Simulation summary

Crystal & Symmetry & Functional & Result \\
\hline
α-Mn$_{2}$SiO$_{4}$ & - & r2SCAN+U & number of electrons in occupied 3d states per Mn atom 5.2; centroid of the occupied Mn 3d PDOS (E$_{VBM}$ = 0) -2.44 eV; number of electrons in occupied 3p states per Si atom 0.9; centroid of the occupied Si 3p PDOS (E$_{VBM}$ = 0) -5.70 eV; number of electrons in occupied 2p states per O atom 5.2; centroid of the occupied O 2p PDOS (E$_{VBM}$ = 0) -4.22 eV \\
Y$_{2}$CoRuO$_{6}$ & P2$_{1}$/c, #14 & r2SCAN+U & number of electrons in occupied 2p states per O atom 5.0; centroid of the occupied O 2p PDOS (E$_{VBM}$ = 0) -4.15 eV \\
CeAm$_{4}$N$_{5}$ & R$\bar{3}$m, #166 & r²SCAN & number of electrons in occupied 5f states per Am atom 6.3; barycentre of the filled part of the Am 5f band referenced to the Fermi energy -0.71 eV; number of electrons in occupied 2p states per N atom 3.8; barycentre of the filled part of the N 2p band referenced to the Fermi energy -2.72 eV \\
DyNi4P2 & P42/mnm & r²SCAN & number of electrons in occupied 5d states per Dy atom 2.5; number of electrons in occupied 3d states per Ni atom 8.8; barycentre of the filled part of the Ni 3d band referenced to the Fermi energy -2.17 eV; number of electrons in occupied 3p states per P atom 3.8; barycentre of the filled part of the P 3p band referenced to the Fermi energy -5.02 eV \\
KNaGdTaO$_{5}$ & P4/nmm, #129 & r²SCAN & number of electrons in occupied 5d states per Ta atom 2.5; centroid of the occupied Ta 5d PDOS (E$_{VBM}$ = 0) -3.75 eV; number of electrons in occupied 2p states per O atom 5.0; centroid of the occupied O 2p PDOS (E$_{VBM}$ = 0) -2.40 eV \\
MgZn5Ga8 & I-4 & r²SCAN & number of electrons in occupied 3d states per Zn atom 10; barycentre of the filled part of the Zn 3d band referenced to the Fermi energy -7.82 eV; number of electrons in occupied 4s states per Ga atom 1.3; barycentre of the filled part of the Ga 4s band referenced to the Fermi energy -6.41 eV; number of electrons in occupied 4p states per Ga atom 2.5; barycentre of the filled part of the Ga 4p band referenced to the Fermi energy -3.73 eV \\
CaLa$_{2}$Ir$_{9}$ & R$\bar{3}$m, #166 & r²SCAN & number of electrons in occupied 5d states per La atom 2.3; barycentre of the filled part of the La 5d band referenced to the Fermi energy -2.82 eV; number of electrons in occupied 4f states per La atom 0.2; barycentre of the filled part of the La 4f band referenced to the Fermi energy -1.81 eV; number of electrons in occupied 5d states per Ir atom 7.9; barycentre of the filled part of the Ir 5d band referenced to the Fermi energy -2.97 eV \\
Ba$_{2}$Cd(BO$_{3}$)$_{2}$ & C2/m, #12 & r²SCAN & number of electrons in occupied 2p states per O atom 5.2; centroid of the occupied O 2p PDOS (E$_{VBM}$ = 0) -2.36 eV \\
ScRhAs & P$\bar{6}$2m, #189 & r²SCAN & number of electrons in occupied 4p states per As atom 3.8; barycentre of the filled part of the As 4p band referenced to the Fermi energy -4.53 eV \\
La$_{2}$Ni$_{3}$RuAs$_{4}$ & P$\bar{4}$m2, #115 & r²SCAN & number of electrons in occupied 5d states per La atom 2.3; number of electrons in occupied 4f states per La atom 0.2; barycentre of the filled part of the La 4f band referenced to the Fermi energy -2.04 eV; number of electrons in occupied 3d states per Ni atom 8.9; barycentre of the filled part of the Ni 3d band referenced to the Fermi energy -2.28 eV; number of electrons in occupied 4d states per Ru atom 7.4 \\
Sc$_{4}$In$_{2}$O & I4/mmm, #139 & r²SCAN & number of electrons in occupied 2p states per O atom 4.9; barycentre of the filled part of the O 2p band referenced to the Fermi energy -6.79 eV \\
Mn2Cu4InSn & R-3m & r²SCAN & number of electrons in occupied 5p states per In atom 3.1; barycentre of the filled part of the In 5p band referenced to the Fermi energy -3.61 eV; number of electrons in occupied 5s states per Sn atom 1.5; barycentre of the filled part of the Sn 5s band referenced to the Fermi energy -8.55 eV; number of electrons in occupied 5p states per Sn atom 3.6; barycentre of the filled part of the Sn 5p band referenced to the Fermi energy -4.10 eV \\
La6In5Al & Immm & r²SCAN & number of electrons in occupied 5p states per In atom 1.9; barycentre of the filled part of the In 5p band referenced to the Fermi energy -1.49 eV; number of electrons in occupied 3p states per Al atom 1.9; barycentre of the filled part of the Al 3p band referenced to the Fermi energy -1.39 eV \\
Ru$_{5}$RhAl$_{6}$ & Cmmm, #65 & r²SCAN & number of electrons in occupied 4d states per Ru atom 7.6; barycentre of the filled part of the Ru 4d band referenced to the Fermi energy -2.10 eV; number of electrons in occupied 4d states per Rh atom 8.5; barycentre of the filled part of the Rh 4d band referenced to the Fermi energy -2.75 eV; number of electrons in occupied 3p states per Al atom 2.0; barycentre of the filled part of the Al 3p band referenced to the Fermi energy -3.74 eV \\
Sr2La4P3O2 & I4/mmm & r2SCAN+rVV10 & number of electrons in occupied 5d states per La atom 1.9; barycentre of the filled part of the La 5d band referenced to the Fermi energy -2.98 eV; number of electrons in occupied 4f states per La atom 0.2; barycentre of the filled part of the La 4f band referenced to the Fermi energy -3.00 eV; number of electrons in occupied 3p states per P atom 4.2; barycentre of the filled part of the P 3p band referenced to the Fermi energy -2.68 eV \\
Co3(SeO3)3·H2O & P-1 & r2SCAN+U & number of electrons in occupied 3d states per Co atom 7.2; centroid of the occupied Co 3d PDOS (E$_{VBM}$ = 0) -2.49 eV; number of electrons in occupied 1s states per H atom 0.4; centroid of the occupied H 1s PDOS (E$_{VBM}$ = 0) -7.77 eV; number of electrons in occupied 4p states per Se atom 2.1; centroid of the occupied Se 4p PDOS (E$_{VBM}$ = 0) -5.35 eV \\
Ti3Ga2N & P4132 & r²SCAN & number of electrons in occupied 3d states per Ti atom 2.8; barycentre of the filled part of the Ti 3d band referenced to the Fermi energy -1.69 eV; number of electrons in occupied 4s states per Ga atom 1.0; barycentre of the filled part of the Ga 4s band referenced to the Fermi energy -7.48 eV; number of electrons in occupied 4p states per Ga atom 2.5; barycentre of the filled part of the Ga 4p band referenced to the Fermi energy -3.31 eV \\
BaHoFe$_{4}$O$_{7}$ & P1, #1 & r2SCAN+U & number of electrons in occupied 5p states per Ba atom 5.9; centroid of the occupied Ba 5p PDOS (E$_{VBM}$ = 0) -12.84 eV; number of electrons in occupied 5d states per Ho atom 1.2; centroid of the occupied Ho 5d PDOS (E$_{VBM}$ = 0) -4.52 eV; number of electrons in occupied 3d states per Fe atom 6.1; centroid of the occupied Fe 3d PDOS (E$_{VBM}$ = 0) -4.44 eV \\
Pt$_{5}$AgP & P4/mmm, #123 & r²SCAN & number of electrons in occupied 5d states per Pt atom 9.0; barycentre of the filled part of the Pt 5d band referenced to the Fermi energy -3.18 eV; number of electrons in occupied 4d states per Ag atom 9.8; barycentre of the filled part of the Ag 4d band referenced to the Fermi energy -4.14 eV; number of electrons in occupied 3p states per P atom 3.4; barycentre of the filled part of the P 3p band referenced to the Fermi energy -6.38 eV \\
Rb$_{2}$TlYF$_{6}$ & P2$_{1}$/c, #14 & r²SCAN & number of electrons in occupied 4d states per Y atom 1.0; centroid of the occupied Y 4d PDOS (E$_{VBM}$ = 0) -2.83 eV; number of electrons in occupied 2p states per F atom 5.7; centroid of the occupied F 2p PDOS (E$_{VBM}$ = 0) -2.27 eV \\
CuCrZrSe$_{4}$ & Imma, #74 & r²SCAN & number of electrons in occupied 3d states per Cu atom 9.7; centroid of the occupied Cu 3d PDOS (E$_{VBM}$ = 0) -2.04 eV; number of electrons in occupied 3d states per Cr atom 4.7; centroid of the occupied Cr 3d PDOS (E$_{VBM}$ = 0) -2.58 eV; number of electrons in occupied 4d states per Zr atom 2.6; number of electrons in occupied 4p states per Se atom 4.7 \\
CsErSe2 & R-3m & r2SCAN+rVV10 & number of electrons in occupied 5p states per Cs atom 6.0; centroid of the occupied Cs 5p PDOS (E$_{VBM}$ = 0) -8.41 eV; number of electrons in occupied 5d states per Er atom 1.8; number of electrons in occupied 4p states per Se atom 4.9; centroid of the occupied Se 4p PDOS (E$_{VBM}$ = 0) -1.58 eV \\
BiCrTe2 & R-3m & r2SCAN+rVV10 & number of electrons in occupied 6s states per Bi atom 2.0; barycentre of the filled part of the Bi 6s band referenced to the Fermi energy -10.88 eV; number of electrons in occupied 6p states per Bi atom 2.9; barycentre of the filled part of the Bi 6p band referenced to the Fermi energy -2.47 eV; number of electrons in occupied 3d states per Cr atom 4.9; barycentre of the filled part of the Cr 3d band referenced to the Fermi energy -2.45 eV \\
CuInF$_{6}$ & R$\bar{3}$, #148 & r²SCAN & number of electrons in occupied 3d states per Cu atom 8.6; centroid of the occupied Cu 3d PDOS (E$_{VBM}$ = 0) -3.02 eV; number of electrons in occupied 5s states per In atom 0.4; centroid of the occupied In 5s PDOS (E$_{VBM}$ = 0) -4.48 eV; number of electrons in occupied 5p states per In atom 0.5; centroid of the occupied In 5p PDOS (E$_{VBM}$ = 0) -2.71 eV \\